DFT results

O5 Ta2 (space group Cmmm) / DFT (PBEsol) (remark: doubtful: it includes the strain energy of another functional's geometry) / E_f -2.84 eV per atom [experiment: O5 Ta2 (phase not stated): formation enthalpy = -489 kcal/mol (298 K)]
MgZnO2 (space group R-3m) / B3LYP / calculated largest energy gap near the Fermi level 4.897 eV / calculated energy of the lowest unoccupied state relative to the highest occupied state 4.897 eV [experiment: Mg0.5Zn0.5O (alloy): band gap = 4.5 eV (film, metastable solid solution)]
Hf3TiO8 (space group I-42m) / PBE0 / calculated largest energy gap near the Fermi level 5.859 eV / calculated energy of the lowest unoccupied state relative to the highest occupied state 5.859 eV
Cr2 O4 Zn1 (space group I4_1/amd), P(O) defect, 1 in 16 / r2SCAN meta-GGA / total magnetic moment per cell 1 μB / maximum atom-resolved spin moment 2.450 μB
Co2NiSi6 (space group I4/mmm) / DFT-LDA / D(E) averaged from about 0.4 eV below to about 0.4 eV above EF 0.252 states/eV per atom
w-BN(11-20) surface (space group P6_3mc), 6.4 Å film / HSE06@PBE / ionisation energy 7.36 eV
ordered In0.5Ga0.5Se0.5Te0.5 (space group R3m), sheet, 2 layers / r²SCAN+D3(BJ) (remark: doubtful) / ionisation energy 5.12 eV
Al2AsSb (space group R3m), neutral Al-on-Sb antisite, 28-atom cell, from the pure elements / MACE-MPA-0 (machine-learned potential) / E_form 1.65 eV